First-principles data

r2SCAN meta-GGA predicts that an O atom (bonded to 3 In; 3.75 Å from the defect) at an O vacancy holding two H (charge 0; as two H on metals; the missing O was bonded to 4 In; nearest metals In at 2.0 Å, In at 2.2 Å, In at 2.3 Å, In at 2.4 Å and In at 3.3 Å) in In2O3 in the amorphous state (remark: not checked against measurements; a learned potential made the glass; with the core hole its sign may differ) has an initial-state O 1s core-level shift (CLS) from the mean O binding energy in the defect-free film of -0.16 eV and an O 1s BE shift (initial state only, same atom, defective minus pristine) of -0.13 eV.
r2SCAN+rVV10 gives the etch step CH3F(g) → CH3 (on 3 Ti) + F (on 3 Ti) (CH3F breaking its C-F bond) on TiN(111)-Ti termination, bare (surface area of 0.93 nm² per cell) (remark: not checked against measurements; its electronic state is in doubt; r2SCAN+rVV10's magnetism here may be an artefact) an activation barrier relative to the adsorbed state of 0.27 eV and a reverse activation energy of 4.48 eV.
HSE06 hybrid DFT gives interstitial Co in Zn4SeS3 [P-43m] (an ordered alloy) a distance between Co and its nearest neighbor S in the +2 charge state of 2.32 Å and a distance between Co and its nearest neighbor Zn in the +1 charge state of 2.56 Å.
rev-vdW-DF2 gives CH3CH2OH(ads) → CH3CHOH(ads) + H(ads) on Ru(0001) at a CH3 precoverage of 5.9 nm⁻² (in-plane cell area 1.02 nm²) a C-H bond length in the transition state (breaking bond) of 1.54 Å, a modulus of the imaginary harmonic frequency of the transition structure on a rigid slab of 911 cm-1, a Bader charge on the adsorbate in the transition state (net) of -0.15 e and a zero-point energy contribution to the forward activation barrier of -0.15 eV.